Computed values

Crystal, Theory, Remark, Result
surface reaction MoOCl4(ads) + Si(CH3)3(ads) → MoOCl3(ads) + SiCl(CH3)3(ads) on Mo(110), harmonic transition-state theory on r2SCAN+rVV10//rev-vdW-DF2, "the same calculation in rev-vdW-DF2 missed its lab check on barriers; the barrier may be far too high, as the path may not begin at the reactant's lowest pose; only an estimate, as no saddle converged", "log10 of the forward reaction rate per site in s⁻¹ at unit coverages and 200 °C -13.3; log10 of the forward reaction rate per site in s⁻¹ at unit coverages and 300 °C -8.5; log10 of the forward reaction rate per site in s⁻¹ at unit coverages and 400 °C -5.1; 300 °C reverse rate constant per site at unit coverages, log10(k/s⁻¹) -3.3"
Ru(C2H5)(ad) + H(ad) → Ru(ad) + C2H6(ad) on Ru(10-15), harmonic transition-state theory on r2SCAN+rVV10//rev-vdW-DF2, the same calculation in rev-vdW-DF2 missed its lab check on barriers, "log10 of the forward reaction rate per site in s⁻¹ at unit coverages and 200 °C -1.6; log10 of the forward reaction rate per site in s⁻¹ at unit coverages and 300 °C 1.1; log10 of the forward reaction rate per site in s⁻¹ at unit coverages and 400 °C 3.0; 300 °C reverse rate constant per site at unit coverages, log10(k/s⁻¹) 6.6"
breakdown of Ir(CH2CHCH2)(CO) already adsorbed on iridium (211) into Ir(CH2CHCH2)* and CO*, harmonic transition-state theory on optB88-vdW//rev-vdW-DF2, the same calculation in rev-vdW-DF2 missed its lab check on barriers, "lg(k_fwd/s⁻¹) at 200 °C 5.6; lg(k_fwd/s⁻¹) at 300 °C 6.8; lg(k_fwd/s⁻¹) at 400 °C 7.7; 300 °C reverse rate constant per site at unit coverages, log10(k/s⁻¹) 5.1"
breakdown of NH2NH already adsorbed on rhodium (211) into NH2* and NH*, harmonic transition-state theory on RPBE//rev-vdW-DF2, -, "lg(k_fwd/s⁻¹) at 200 °C 8.2; lg(k_fwd/s⁻¹) at 300 °C 9.2; lg(k_fwd/s⁻¹) at 400 °C 9.9; 300 °C reverse rate constant per site at unit coverages, log10(k/s⁻¹) -5.6"
the reaction CHOH* → CH* + OH* on Al-terminated Al3Ta(110), harmonic transition-state theory on r2SCAN+rVV10//rev-vdW-DF2, the same calculation in rev-vdW-DF2 missed its lab check on barriers, "lg(k_fwd/s⁻¹) at 200 °C 12.6; lg(k_fwd/s⁻¹) at 300 °C 12.7; lg(k_fwd/s⁻¹) at 400 °C 12.8; 300 °C reverse rate constant per site at unit coverages, log10(k/s⁻¹) -4.0"